DFT results

At the AM05 level, BaPtSi3 in I4mm shows a density of states within about 0.4 eV of the Fermi energy of 0.328 states/eV per atom.
According to HSE12s, Hf3Te2 in I4/mmm has a density of states within about 0.4 eV of the Fermi energy of 0.426 states/eV per atom.
According to BEEF-vdW, Zn replacing Co in CrMn2Co in Fm-3m (site fraction 1/8) (remark: doubtful) has a density of states within about 0.4 eV of the Fermi energy of 0.632 states/eV per atom, a DOS spin polarization near EF of 26.95 %, a M_tot per cell of 38.03 μ_B and a max. atomic spin moment ms of 2.956 μ_B.
At the TM level, Ga substituting for Au in AuAg2 in Fddd (1 in 8) shows a density of states within about 0.4 eV of the Fermi energy of 0.279 states/eV per atom.
According to rVV10, PuPt2 in Fd-3m has a density of states within about 0.4 eV of the Fermi energy of 2.115 states/eV per atom, a DOS spin polarization near EF of 78.10 % and a max. atomic spin moment ms of 4.990 μ_B.
At the HSE06 level, a neutral Ni antisite on the Si site in Hf2NiSi2 in P4/mbm (30 atoms/cell) shows a density of states within about 0.4 eV of the Fermi energy of 0.271 states/eV per atom.
According to HSE06, Cs substituting for Ba in Ba4SrB3N6 in Im-3m (1 in 8) has a density of states within about 0.4 eV of the Fermi energy of 0.344 states/eV per atom.
At the r2SCAN level, Fe2Co2Ni3Au5 in Cm shows a density of states within about 0.4 eV of the Fermi energy of 0.691 states/eV per atom, a DOS spin polarization near EF of -60.36 %, a max. atomic spin moment ms of 3.323 μ_B and a ΔH_mix relative to FeCoNi4 (Amm2) and FeCoAu4 (Amm2) of 60.11 meV/atom.
According to mBEEF, Ba4Ag3Ga in Pmm2 has a density of states within about 0.4 eV of the Fermi energy of 0.792 states/eV per atom.
At the HSE06 level, Pd25Ge9 in P-3 shows a density of states within about 0.4 eV of the Fermi energy of 0.327 states/eV per atom.
According to r2SCAN, Ga substituting for Sn (6-fold site) in Pt2AuSn4 in R-3m (1 in 16) has a density of states within about 0.4 eV of the Fermi energy of 0.327 states/eV per atom.
According to r2SCAN+SOC, Al replacing As in BaTaRuAs2 in I-4m2 (site fraction 1/10) has a density of states within about 0.4 eV of the Fermi energy of 0.422 states/eV per atom.